Simulation summary

Crystal	Space group	Theory	DOS near EF (about ±0.2 eV) [states/eV per atom]
hexagonal Nb3Co2Mg3 intermetallic	P-62m	LDA	0.762
Ti2Ta2N3	I4/mmm	r²SCAN	0.475